Computed values

orthorhombic Ho3Cu3AlSi2 (Pnma) was studied in r²SCAN, where its mean atomic volume equals 17.9 Å³ per atom. Within r²SCAN, cubic Rb2TlSbO3 (P2_13) is found to have a mean atomic volume of 23.8 Å³ per atom. tetragonal Ir10Au22Be15 (I4/mmm) was studied in r²SCAN, where its mean atomic volume equals 13.7 Å³ per atom. Within r2SCAN+U, CaFe16Ge7O32 (Cm) is found to have a mean atomic volume of 10.9 Å³ per atom. Ca12Hf5GeO24 (P2/m) was studied in r²SCAN, where its mean atomic volume equals 12.9 Å³ per atom. Within r²SCAN, hexagonal Ta5Al3C (P6_3/mcm) is found to have a mean atomic volume of 15.4 Å³ per atom. Within r2SCAN+rVV10, triclinic Li6Nb5WOF35 (P1) is found to have a mean atomic volume of 11.7 Å³ per atom. Within HSE, monoclinic Cu2HfO3 (Cm) is found to have a mean atomic volume of 13.6 Å³ per atom. hexagonal Ta2CuAl3 (P6_3/mmc) was studied in r²SCAN, where its mean atomic volume equals 14.9 Å³ per atom. orthorhombic W2Se3S (Cmce) was studied in r²SCAN, where its mean atomic volume equals 21.1 Å³ per atom. monoclinic Rb2Zn3O4 (C2/c) was studied in r²SCAN, where its mean atomic volume equals 15.4 Å³ per atom. monoclinic ThBPO3N2 (P2_1/c) was studied in r²SCAN, where its mean atomic volume equals 11.2 Å³ per atom. Within r²SCAN, orthorhombic Ca3MgS4 (Cmmm) is found to have a mean atomic volume of 21.7 Å³ per atom. Within r²SCAN, monoclinic BaSc8As2Se8 (P2/m) is found to have a mean atomic volume of 23.5 Å³ per atom. Within r2SCAN+rVV10, Na2Sn3ON2 (Cm) is found to have a mean atomic volume of 19.1 Å³ per atom. Within r²SCAN, orthorhombic Rb2Zn3Sn2S8 (Cccm) is found to have a mean atomic volume of 30.3 Å³ per atom.